{"formula": "Cu_4 cluster adsorbed on the α-cristobalite SiO2(101) surface at a coverage of 4.9 single silanols/nm²", "case": "putative global minimum, unreacted with the surface", "xc": "r²SCAN+rVV10", "remark": "this method missed its lab check; the flat form isn't level", "binding energy per atom relative to isolated adatoms (positive = bound) [eV]": 1.43, "excess energy per atom relative to the bulk metal [eV]": 2.02, "binding energy per atom relative to free atoms (positive = bound) [eV]": 2.11, "fragmentation energy into adsorbed clusters of 2 and 2 atoms [eV]": 1.15}
{"formula": "non-crystalline InGaZnO4", "case": "O atom (bonded to 3 Ga; 2.63 Å from the defect) at an O vacancy holding one H (charge +1; as H on metal; the missing O was bonded to 1 Ga and 2 Zn; nearest metals Ga at 1.7 Å, Zn at 2.2 Å, Zn at 2.3 Å, Ga at 3.2 Å and Ga at 3.4 Å)", "xc": "LAK on r²SCAN geometries", "remark": "such values missed their lab check; a learned potential made the glass", "NQCC C_Q for ¹⁷O [MHz]": 3.59}